First-principles data

YLuSc2O6 (R3, rhombohedral), neutral yttrium-site vacancy (V_Y), 40-atom supercell, elemental reference states | PBEsol | energy of formation 13.21 eV